Ti5Pt3O in P63/mcm by r2SCAN => nearest neighbours (Ti–O) 2.19 Å, nearest neighbours (Ti–Ti) 2.49 Å, nearest neighbours (Ti–Pt) 2.67 Å
YFe4B2 in Cmmm by r2SCAN => net magnetic moment 1.20 μB/atom
intermetallic SrCaPdAg in F-43m by r2SCAN => states at the Fermi level per eV per atom of its element (Sr 4d) 0.80, states at the Fermi level per eV per atom of its element (Ca 3d) 0.48, states at the Fermi level per eV per atom of its element (Pd 4d) 0.093, states at the Fermi level per eV per atom of its element (Ag 4d) 0.020
intermetallic SrAg2Au3 in P6/mmm by r2SCAN => formation energy -0.39 eV/atom
intermetallic Ca2Rh5Ga2Sn in P4/mbm by r2SCAN => electrons per atom (filled shells, Sn 5s) 1.3, band centre from the Fermi level (filled shells, Sn 5s) -8.25 eV, electrons per atom (filled shells, Sn 5p) 2.7, band centre from the Fermi level (filled shells, Sn 5p) -3.53 eV
patronite VS4 by r2SCAN+rVV10 => elastic constant (C11) 78.5 GPa, elastic constant (C12) 8.9 GPa, elastic constant (C13) 27.9 GPa, elastic constant (C22) 30.0 GPa, elastic constant (C23) 8.4 GPa, elastic constant (C33) 36.9 GPa
intermetallic Y3Ag4Al4 in Immm by r2SCAN => unscreened plasma energy of free electrons 4.03 eV, least unscreened plasma energy over polarisations 2.52 eV, lowest plasmon 12.38 eV, plasmonic quality −ε1/ε2 at 633 nm 0.45, sunlight absorbed by an opaque piece 41 %, daylight through a 10 nm film 42 %
intermetallic ZrIrAl in Amm2 by r2SCAN => resistivity times mean free path along worst axis 21.9 ×10⁻¹⁶ Ω m²
Sc5Sb (scandium antimonide) in P-62m by r2SCAN => states at the Fermi level per eV per atom of its element (Sc 3d) 0.77, states at the Fermi level per eV per atom of its element (Sb 5s) 0.013, states at the Fermi level per eV per atom of its element (Sb 5p) 0.14
Sc3PdAl12 in P4/mmm by r2SCAN => colour CIELAB (L*) 84, colour CIELAB (a*) -1, colour CIELAB (b*) 2, colour CIELAB (C*) 2
intermetallic Rh2PdSn4 in R-3m by r2SCAN => states at the Fermi level 0.38 per eV per atom
CsPrMo2O8 (cesium praseodymium molybdenum oxide) in Pccm by r2SCAN => hole mass (along c) 1.3 m_e, hole mass (along a) 17 m_e